Calculated properties

| formula | symmetry | case | functional | remark | result |
|---|---|---|---|---|---|
| La₆BiSe₅ | C2/m, No. 12 | - | GGA-PBEsol | - | density of states within about 0.4 eV of the Fermi energy 0.577 states/eV per atom |
| PdCd₃ | P6₃/mmc, No. 194 | - | r²SCAN | - | density of states within about 0.4 eV of the Fermi energy 0.356 states/eV per atom |
| MgRh₂Al | P4/mmm, No. 123 | neutral point defect Rh_Mg, 32-atom cell | v2-sregTM | - | density of states within about 0.4 eV of the Fermi energy 0.428 states/eV per atom |
| Ir₃CuZn₄ | I4/mmm, No. 139 | point defect Li_Zn, 25% Li | WC | - | density of states within about 0.4 eV of the Fermi energy 0.583 states/eV per atom |
| Sr₂Pd | Pnma, No. 62 | - | r²SCAN | - | density of states within about 0.4 eV of the Fermi energy 0.526 states/eV per atom |
| Hf2TiTe6 | - | neutral Ti-on-Te antisite (next to 3 Hf) in a sheet, 27-atom cell | r²SCAN | - | density of states within about 0.4 eV of the Fermi energy 0.585 states/eV per atom |
| Ta8CuAuAlGa | P422 | - | vdW-DF2 | - | density of states within about 0.4 eV of the Fermi energy 0.723 states/eV per atom |
| Ir2Ni4GaSi | P-4m2 | As substituting for Si, 1 in 4 | GGA-PBEsol | - | density of states within about 0.4 eV of the Fermi energy 1.037 states/eV per atom; electron spin polarization in an energy window around EF -17.73 %; total magnetization of the cell 5.32 Bohr magnetons; largest atomic spin magnetic moment 0.435 Bohr magnetons |
| TiTaNb₆ | Amm2, No. 38 | point defect Mn_Nb (site 2 of 4), 1 in 24 | r²SCAN+rVV10 | - | density of states within about 0.4 eV of the Fermi energy 1.293 states/eV per atom |
| spinel Mg₂VO₄ | - | point defect Li_V, 12.5% Li | OFR2 | - | density of states within about 0.4 eV of the Fermi energy 0.261 states/eV per atom; electron spin polarization in an energy window around EF 84.58 %; total magnetization of the cell 3.999 Bohr magnetons; largest atomic spin magnetic moment 0.906 Bohr magnetons |
| Ti₂Sn | P6₃/mmc, No. 194 | point defect Al_Sn, 1 in 12 | HSE06 | doubtful: the average over energy may be far from the value at the Fermi level itself, and can even change the other way | density of states within about 0.4 eV of the Fermi energy 0.441 states/eV per atom |
| TaW₃S₃Se₅ | P1, No. 1 | point defect Bi_W (next to 1 S and 5 Se), 1 in 6 | r²SCAN+D3(BJ) | - | density of states within about 0.4 eV of the Fermi energy 0.409 states/eV per atom |
| BaSrMg2Si2 | P4mm | neutral Ba vacancy, 24-atom cell | optPBE-vdW | - | density of states within about 0.4 eV of the Fermi energy 0.406 states/eV per atom |
| Ba₃Co₄Ge₄ | I4̄3m, No. 217 | - | HSE06 | doubtful: a missing or small moment may come from starting with too little spin, or none | density of states within about 0.4 eV of the Fermi energy 0.580 states/eV per atom |
| La₂Zn₂In₃ | P2₁/m, No. 11 | neutral point defect V_In (6-fold site), 28-atom cell | HSE06 | - | density of states within about 0.4 eV of the Fermi energy 0.376 states/eV per atom |
| delta-Al₃Ni₂ | - | point defect Cu_Ni, 1 in 18 | r²SCAN+rVV10 | - | density of states within about 0.4 eV of the Fermi energy 0.245 states/eV per atom |
| SrRuIrGa2 | I-4m2 | neutral Ru-on-Ir antisite, 25-atom cell | HISS | - | density of states within about 0.4 eV of the Fermi energy 0.590 states/eV per atom |
| Ti3MoNi4Si4 | Pm | - | r²SCAN | - | density of states within about 0.4 eV of the Fermi energy 0.594 states/eV per atom |
| Bi₂AsTe | R3̄m, No. 166 | - | r²SCAN | - | density of states within about 0.4 eV of the Fermi energy 0.533 states/eV per atom |
| MnCo₄Ge₆ | I4̄2m, No. 121 | point defect Sn_Ge (4-fold site), 1 in 18 | optB86b-vdW | - | density of states within about 0.4 eV of the Fermi energy 0.438 states/eV per atom; electron spin polarization in an energy window around EF -19.62 %; total magnetization of the cell 14.01 Bohr magnetons; largest atomic spin magnetic moment 3.898 Bohr magnetons |
| Pd₁₂CuIn₃ | P4/mmm, No. 123 | point defect Hg_In (site 1 of 2), 1 in 6 | HSE06 | - | density of states within about 0.4 eV of the Fermi energy 0.520 states/eV per atom |
| LaPtNiAl | R3m, No. 160 | neutral point defect Ni_Pt, 32-atom cell | GGA-PBEsol | - | density of states within about 0.4 eV of the Fermi energy 0.588 states/eV per atom |
| SrCuP | P6̄m2, No. 187 | point defect Ba_Sr, 1 in 8 | optB88-vdW | - | density of states within about 0.4 eV of the Fermi energy 0.250 states/eV per atom |
| Cu4Al | P213 | Cd substituting for Al, 1 in 8 | r²SCAN | - | density of states within about 0.4 eV of the Fermi energy 0.294 states/eV per atom |